| Formula | Space group | Functional | Result |
|---|---|---|---|
| CoTa3(PO4)6 | P1 | r2SCAN+U | mean Co Bader volume 7.3 Å^3; mean Ta Bader volume 8.9 Å^3; mean P Bader volume 2.8 Å^3; mean O Bader volume 16.3 Å^3 |
| Zr2Cu intermetallic | I4/mcm | r2SCAN | mean Zr Bader volume 19.2 Å^3; mean Cu Bader volume 18.5 Å^3 |
| TiNb4Zn intermetallic | P4/mmm | r2SCAN | mean Ti Bader volume 12.4 Å^3; mean Nb Bader volume 18.7 Å^3; mean Zn Bader volume 15.9 Å^3 |
| C11H11N3O6S | Cc | r2SCAN+rVV10 | mean C Bader volume 10.5 Å^3; mean H Bader volume 4.7 Å^3; mean O Bader volume 16.6 Å^3; mean N Bader volume 12.3 Å^3; mean S Bader volume 5.2 Å^3 |